1. Ca4RuN4 [P-1]: DFT (r2SCAN) shear modulus G 50.7 GPa, tensile modulus 130 GPa, negative ratio of transverse to axial strain 0.28, theoretical density 3.86 g cm⁻³, inverse volume compressibility 97.3 GPa, universal anisotropy index (5G_V/GR + KV/KR − 6) 0.42
2. Y3Ni2Ga4 [C2/m]: DFT (r2SCAN) shear modulus G 48.6 GPa, tensile modulus 123 GPa, negative ratio of transverse to axial strain 0.27, theoretical density 6.45 g cm⁻³, inverse volume compressibility 84.8 GPa, universal anisotropy index (5G_V/GR + KV/KR − 6) 0.36
3. La2Pd6P3 [P-62m, no. 189]: DFT (r2SCAN) shear modulus G 48.6 GPa, tensile modulus 130 GPa, negative ratio of transverse to axial strain 0.33, theoretical density 8.39 g cm⁻³, inverse volume compressibility 129 GPa, universal anisotropy index (5G_V/GR + KV/KR − 6) 0.04
4. Zr4GaGe [I422, no. 97]: DFT (r2SCAN) shear modulus G 77.4 GPa, tensile modulus 191 GPa, negative ratio of transverse to axial strain 0.23, theoretical density 6.96 g cm⁻³, inverse volume compressibility 119 GPa, universal anisotropy index (5G_V/GR + KV/KR − 6) 0.21
5. Zr3Fe8Al [P3m1]: DFT (r2SCAN) shear modulus G 75.6 GPa, tensile modulus 192 GPa, negative ratio of transverse to axial strain 0.27, theoretical density 7.20 g cm⁻³, inverse volume compressibility 141 GPa, universal anisotropy index (5G_V/GR + KV/KR − 6) 0.12
6. hexagonal BaAl2O4 [P63, no. 173]: DFT (r2SCAN) shear modulus G 41.8 GPa, tensile modulus 109 GPa, negative ratio of transverse to axial strain 0.30, theoretical density 4.07 g cm⁻³, inverse volume compressibility 91.9 GPa, universal anisotropy index (5G_V/GR + KV/KR − 6) 0.02
7. Mg4Rh2Ag3 [P-3m1, no. 164]: DFT (r2SCAN) shear modulus G 40.0 GPa, tensile modulus 106 GPa, negative ratio of transverse to axial strain 0.32, theoretical density 7.10 g cm⁻³, inverse volume compressibility 96.6 GPa, universal anisotropy index (5G_V/GR + KV/KR − 6) 1.9
8. WOCl4 [I4, no. 79]: r2SCAN+rVV10 shear modulus G 11.1 GPa, tensile modulus 27.0 GPa, negative ratio of transverse to axial strain 0.22, theoretical density 4.09 g cm⁻³, inverse volume compressibility 13.7 GPa, universal anisotropy index (5G_V/GR + KV/KR − 6) 2.6 [lab value: density 3.95 g/cm³ (tetragonal)]
9. Sb4Te3 [R-3m, no. 166]: r2SCAN+rVV10 shear modulus G 22.2 GPa, tensile modulus 54.7 GPa, negative ratio of transverse to axial strain 0.23, theoretical density 6.41 g cm⁻³, inverse volume compressibility 30.3 GPa, universal anisotropy index (5G_V/GR + KV/KR − 6) 3.0
10. CdIn2Cl4 [Pbam, no. 55]: r2SCAN+rVV10 shear modulus G 10.4 GPa, tensile modulus 26.3 GPa, negative ratio of transverse to axial strain 0.27, theoretical density 4.16 g cm⁻³, inverse volume compressibility 19.1 GPa, universal anisotropy index (5G_V/GR + KV/KR − 6) 0.09
11. GdRuB2 [Pnma, no. 62]: DFT (r2SCAN) shear modulus G 110 GPa, tensile modulus 276 GPa, negative ratio of transverse to axial strain 0.25, theoretical density 9.20 g cm⁻³, inverse volume compressibility 182 GPa, universal anisotropy index (5G_V/GR + KV/KR − 6) 0.12
12. GaAlTe2 [Pnma]: r2SCAN+rVV10 shear modulus G 19.1 GPa, tensile modulus 46.8 GPa, negative ratio of transverse to axial strain 0.23, theoretical density 4.96 g cm⁻³, inverse volume compressibility 27.6 GPa, universal anisotropy index (5G_V/GR + KV/KR − 6) 0.36
13. In3CrF6 [R-3, no. 148]: r2SCAN+U shear modulus G 8.9 GPa, tensile modulus 23.8 GPa, negative ratio of transverse to axial strain 0.34, theoretical density 5.15 g cm⁻³, inverse volume compressibility 25.0 GPa, universal anisotropy index (5G_V/GR + KV/KR − 6) 3.1
14. Pd4Pt [R-3m, no. 166]: DFT (r2SCAN) shear modulus G 59.0 GPa, tensile modulus 161 GPa, negative ratio of transverse to axial strain 0.37, theoretical density 13.7 g cm⁻³, inverse volume compressibility 200 GPa, universal anisotropy index (5G_V/GR + KV/KR − 6) 0.82
15. Mo2Ni3P [P63/mmc, no. 194]: DFT (r2SCAN) shear modulus G 140 GPa, tensile modulus 358 GPa, negative ratio of transverse to axial strain 0.28, theoretical density 9.34 g cm⁻³, inverse volume compressibility 272 GPa, universal anisotropy index (5G_V/GR + KV/KR − 6) 0.05 [lab value: density 9.15 g/cm³ (MgZn2 type, X-ray density, X-ray diffraction)]
16. Y4Au3Sn [Pmm2, no. 25]: DFT (r2SCAN) shear modulus G 24.3 GPa, tensile modulus 66.2 GPa, negative ratio of transverse to axial strain 0.36, theoretical density 8.89 g cm⁻³, inverse volume compressibility 78.3 GPa, universal anisotropy index (5G_V/GR + KV/KR − 6) 3.1